| Compound | Space group | System | Functional | Remark | Result |
|---|---|---|---|---|---|
| (22-47) twin boundary in WC-type TaN | - | - | r2SCAN | a lower structure may exist | nearest-neighbour N–N distance 2.60 angstrom; shortest nitrogen-tantalum distance 1.95 angstrom; nearest-neighbour Ta–Ta distance 2.72 angstrom |
| WC | P-6m2 | isolated 0.99 nm thick (0001) slab, 7 atomic layers, W-terminated on both sides, T = 300 K, transport along [1-100] | RPBE on rescaled r²SCAN geometries | not checked against measurements | ballistic electrical conductance per unit width with a rigid -0.2 eV shift of the Fermi level 6.88 G₀/nm; ballistic electrical conductance per unit width with a rigid -0.1 eV shift of the Fermi level 6.69 G₀/nm; ballistic electrical conductance per unit width with a rigid +0.1 eV shift of the Fermi level 5.72 G₀/nm; ballistic electrical conductance per unit width with a rigid +0.2 eV shift of the Fermi level 5.09 G₀/nm |
| Au | Fm-3m | isolated 0.24 nm thick (111) slab, 1 ML thick | PBEsol on rescaled r²SCAN geometries | not checked against measurements | excess energy with respect to bulk at 0 K 0.686 eV atom⁻¹; (E − E_bulk)/A at 0 K (A the nominal surface area) 0.76 J/m2 |
| the product complex of the gas-phase ligand exchange AlF3 + TiCl4 → AlClF2 + TiCl3F | - | singlet | r²SCAN-D4//ωB97X-D3(BJ) | not checked against measurements | relative enthalpy at 298 K (vs. separated reactants) -114.1 kJ mol⁻¹ |